DFT-PBEsol gives Zr$_4$AuCu (I422, #97) an electronic density of states near the Fermi level (within about 0.2 eV) of 1.308 states/eV per atom.
SCAN+rVV10 predicts that ZnO (zinc oxide) (biaxial ε$_∥$ = -2.4%, (10$\bar{1}$0) plane) has a harmonic mean of the directional hole effective masses of 0.559 m₀, a strain energy of 8.818 meV per atom and an avg. in-plane stress (+ = tension) of -4.691 GPa. Experiment gives unstrained ZnO (P63mc) a hole mass of 0.59 m_e (overall value).